Calculated properties

formula & space group & system & method & remark & substitutional energy [eV] \\
\hline
orthorhombic In2RhLa & Cmcm, No. 63 & Ru dopant on a Rh site, site fraction 1/8 & r2SCAN & - & 0.89 \\
tetragonal GaAg2BO4 & I-4, No. 82 & Cd dopant on a Ga site, site fraction 1/5 & PBEsol & - & 3.09 \\
orthorhombic Bi2ZnBa2 & Cmc21, No. 36 & Te dopant on a Bi site (8-fold site), site fraction 1/12 & PBEsol & doubtful & -1.10 \\
TiS & P-6m2 & P substituting for S, 1 in 27 & r2SCAN+D3(BJ) & - & 1.11 \\
trigonal Ta2LaBa3O9 & P-3m1, No. 164 & Nb dopant on a Ta site, site fraction 1/6 & r2SCAN & - & 0.34 \\
monoclinic IrP2 & P21/c, No. 14 & Ru dopant on an Ir site, site fraction 1/12 & SevenNet-l3i5 (machine-learned potential) & - & 0.25 \\
rock-salt SnSe & Fm-3m & Fe substituting for Sn, 1 in 16 & HSE06 & doubtful: it includes the strain energy of another functional's geometry & 0.40 \\
Sr2Pd4Sn3As & P-4m2 & Au substituting for Pd (site 3 of 3), 1 in 16 & MACE-MPA-0 (machine-learned potential) & - & 0.46 \\
trigonal Al2Ga4P3Sb3 & P3m1, No. 156 & In dopant on a Ga site (site 4 of 4), site fraction 1/12 & r2SCAN+D3(BJ) & - & -0.11 \\
pyrite-type IrO2 & - & C dopant on an O site, site fraction 1/16 & SevenNet-0 (machine-learned potential) & - & 4.37 \\
triclinic Al2Cu8AgPt & P1, No. 1 & Li dopant on an Ag site, site fraction 1/4 & r2SCAN & - & -0.60 \\
rhombohedral ZrYN2 & R-3m, No. 166 & Hf dopant on a Zr site, site fraction 1/7 & PBEsol & - & -0.02 \\
triclinic Al3Ni2PtCo6 & P-1, No. 2 & Fe dopant on a Ni site, site fraction 1/4 & r2SCAN & doubtful & 0.19 \\
hexagonal Ga6Pt4La & P-6m2, No. 187 & Cu dopant on a Pt site (8-fold site), site fraction 1/12 & HSE06 & - & 1.62 \\
Rb2BaSn2Se4 & C2/m & P substituting for Se (6-fold site), 1 in 12 & MS1 & doubtful: it includes the strain energy of another functional's geometry & 1.86 \\
D019 Fe3Ge & P63/mmc, No. 194 & Ru dopant on a Ge site, site fraction 1/6 & LAK & doubtful: it includes the strain energy of another functional's geometry & 0.83 \\
trigonal Ga7InTeSe7 & P3m1, No. 156 & Sb dopant on a Se site (site 3 of 7), site fraction 1/21 & rVV10 & - & 1.52 \\
monoclinic Cu2SiS3 & - & Fe dopant on a Si site, site fraction 1/6 & LDA & doubtful: it includes the strain energy of another functional's geometry & 1.31 \\
rhombohedral LaSAt & R-3m, No. 166 & Cl dopant on a S site, site fraction 1/8 & MS1 & doubtful: it includes the strain energy of another functional's geometry & 0.77 \\
MgLa2Y & C2/m & Sn substituting for Mg, 1 in 8 & r2SCAN & - & -1.55 \\
orthorhombic GaCoCuO4 & Imma, No. 74 & Pb dopant on a Co site, site fraction 1/4 & WC & not the ground state; doubtful: it includes the strain energy of another functional's geometry & 0.47 \\
hexagonal SnTi2 & P63/mmc, No. 194 & Ag dopant on a Sn site, site fraction 1/12 & HSE06 & doubtful & 1.79 \\
SrRu2Ge2 & I4/mmm & Al substituting for Ge, 1 in 10 & HSE06 & doubtful: it includes the strain energy of another functional's geometry & 0.50 \\
L12 Ni3Ge & Pm-3m, No. 221 & Ga dopant on a Ge site, site fraction 1/8 & PBEsol & - & 0.05 \\